Computed values

When the reaction Cl* + aniline → NHPh* + HCl on (0001)-oriented β-Si₃N₄ surface functionalized with chlorine at 6.0 atoms/nm² and NH at 6.0 groups/nm² (1.50 nm² cell, gas at 10 Pa) is calculated with transition-state theory on HSE06-D3(BJ)//r2SCAN+rVV10 (remark: not checked against measurements), the E_a for desorption of the gaseous product (Arrhenius, 250 °C) is 0.24 eV and the log10 of the desorption rate constant of the gaseous product in s⁻¹ at 250 °C is 12.0.
When the reaction O-H* + HfCp2Me2 → O-Hf(C5H5)2Me* + CH4 (HfCp2Me2 = bis(cyclopentadienyl)dimethylhafnium) on Cu₂O(100) with 5.6 bridging OH/nm² (model of native copper oxide) (1.43 nm² cell, gas at 10 Pa) is calculated with transition-state theory on rev-vdW-DF2//r2SCAN+rVV10 (remark: not checked against measurements), the E_a for desorption of the gaseous product (Arrhenius, 250 °C) is 0.07 eV and the log10 of the desorption rate constant of the gaseous product in s⁻¹ at 250 °C is 12.8.
We ran transition-state theory on HSE06-D3(BJ)//r2SCAN+rVV10 on the reaction [C4H4N]* + HfCl4 → Cl* + [C4H4N]HfCl3 at a full inhibitor layer of pyrrole (bound by pyrrole + OH* → C4H4N* + H2O; 3.3 per nm²) on amorphous HfO₂ surface bearing 6.7 OH groups per nm² (1.19 nm² cell, gas at 10 Pa) (remark: not checked against measurements; in the adsorbed product the ligand only bridges to the surface; one patch of a glass that a learned potential made; other bonds change too; with estimated vibrations) and found that its E_a for desorption of the gaseous product (Arrhenius, 250 °C) is 1.03 eV and its log10 of the desorption rate constant of the gaseous product in s⁻¹ at 250 °C is 9.4.
When the reaction O-H* + Hf(NMe2)4 → O-Hf(NMe2)3* + HNMe2 (Hf(NMe2)4 = tetrakis(dimethylamido)hafnium) at a full inhibitor layer of trimethoxy(propyl)silane (bound by Si(nPr)(OMe)3 + H* → SiC5H13O2* + CH4O; 2.0 per nm²) on amorphous TiO₂ surface bearing 4.1 OH groups per nm² (1.46 nm² cell, gas at 10 Pa) is calculated with transition-state theory on rev-vdW-DF2//r2SCAN+rVV10 (remark: not checked against measurements; one patch of a glass that a learned potential made; other bonds change too; with estimated vibrations), the E_a for desorption of the gaseous product (Arrhenius, 250 °C) is 0.58 eV and the log10 of the desorption rate constant of the gaseous product in s⁻¹ at 250 °C is 12.4.
We ran transition-state theory on ωB97M-V//r2SCAN+rVV10 on the reaction Ru(EtCp)* + H2 → RuH* + EtCpH on methylated amorphous SiO2 (a model of SiOCH), with 2.8 Si-CH3 and 1.4 OH per nm², carrying the product of O-H* + Ru(EtCp)2 → O-Ru(EtCp)* + EtCpH (1.45 nm² cell, gas at 10 Pa) (remark: not checked against measurements; one patch of a glass that a learned potential made; the precursor's own reaction is doubtful; the slab may have a lower form) and found that its E_a for desorption of the gaseous product (Arrhenius, 250 °C) is 1.54 eV and its log10 of the desorption rate constant of the gaseous product in s⁻¹ at 250 °C is 4.2.
We ran transition-state theory on r2SCAN+rVV10 on the reaction Mo(cht)(CO)3 → Mo(cht)(CO)2* + CO (Mo(cht)(CO)3 = tricarbonyl(cycloheptatriene)molybdenum) on AlN(0001) with 3/4 ML NH₂ and 1/4 ML NH₃ on the top-layer Al atoms (1.00 nm² cell, gas at 10 Pa) (remark: not checked against measurements; the polar slab has an unscreened field) and found that its E_a for desorption of the gaseous product (Arrhenius, 250 °C) is 0.12 eV, its log10 of the pre-exponential factor for product desorption in s⁻¹ at 250 °C is 13.6 and its log10 of the desorption rate constant of the gaseous product in s⁻¹ at 250 °C is 12.5.
We ran transition-state theory on ωB97M-V//r2SCAN+rVV10 on the reaction OH* + ethanedithiol → C2H5S2* + H2O (ethanedithiol = 1,2-ethanedithiol) on amorphous Al₂O₃ surface bearing 7.2 OH groups per nm² (1.11 nm² cell, gas at 10 Pa) (remark: not checked against measurements; one patch of a glass that a learned potential made; the slab has a lower form) and found that its E_a for desorption of the gaseous product (Arrhenius, 250 °C) is 0.45 eV and its log10 of the desorption rate constant of the gaseous product in s⁻¹ at 250 °C is 12.6.
When the reaction O-H* + HfCl4 → O-HfCl3* + HCl on amorphous Ta2O5 with 4.7 OH per nm² (1.27 nm² cell, gas at 10 Pa) is calculated with transition-state theory on HSE06-D3(BJ)//r2SCAN+rVV10 (remark: not checked against measurements; one patch of a glass that a learned potential made; other bonds change too; the slab has a lower form; with estimated vibrations), the E_a for desorption of the gaseous product (Arrhenius, 250 °C) is 0.41 eV and the log10 of the desorption rate constant of the gaseous product in s⁻¹ at 250 °C is 11.5.
We ran transition-state theory on rev-vdW-DF2//r2SCAN+rVV10 on the reaction C4H10N* + H2O → BuNH2 + OH* at a full inhibitor layer of butylamine (bound by BuNH2 → C4H10N* + ½ H2; 2.5 per nm²) on Ru(0001) (clean surface) (1.57 nm² cell, gas at 10 Pa) (remark: r2SCAN+rVV10 missed its lab check on layers' densities and losses) and found that its E_a for desorption of the gaseous product (Arrhenius, 250 °C) is 1.09 eV and its log10 of the desorption rate constant of the gaseous product in s⁻¹ at 250 °C is 7.3.
We ran transition-state theory on rev-vdW-DF2//r2SCAN+rVV10 on the reaction O-H* + Hf(NEtMe)4 → O-Hf(NEtMe)3* + HNEtMe (Hf(NEtMe)4 = tetrakis(ethylmethylamido)hafnium) on a-WO₃ with 4.1 OH/nm² (W native oxide model) (1.46 nm² cell, gas at 10 Pa) (remark: not checked against measurements; an upper limit; one patch of a glass that a learned potential made) and found that its E_a for desorption of the gaseous product (Arrhenius, 250 °C) is 0.71 eV and its log10 of the desorption rate constant of the gaseous product in s⁻¹ at 250 °C is 12.3.
When the reaction [C5H7O2]* + Ru(tmm)(CO)3 → [C5H7O2]Ru(tmm)(CO)2* + CO (Ru(tmm)(CO)3 = tricarbonyl(trimethylenemethane)ruthenium) at a full inhibitor layer of acetylacetone (enol) (bound by Hacac → C5H7O2* + ½ H2; 2.7 per nm²) on W(110) (clean surface) (1.48 nm² cell, gas at 10 Pa) is calculated with transition-state theory on rev-vdW-DF2//r2SCAN+rVV10 (remark: not checked against measurements; with estimated vibrations), the E_a for desorption of the gaseous product (Arrhenius, 250 °C) is 1.79 eV and the log10 of the desorption rate constant of the gaseous product in s⁻¹ at 250 °C is 0.0.
We ran transition-state theory on rev-vdW-DF2//r2SCAN+rVV10 on the reaction O-H* + HfCl4 → O-HfCl3* + HCl on amorphous InGaZnO₄ surface bearing 6.9 OH groups per nm² (1.16 nm² cell, gas at 10 Pa) (remark: not checked against measurements; one patch of a glass that a learned potential made; the slab has a lower form) and found that its E_a for desorption of the gaseous product (Arrhenius, 250 °C) is 0.36 eV and its log10 of the desorption rate constant of the gaseous product in s⁻¹ at 250 °C is 11.8.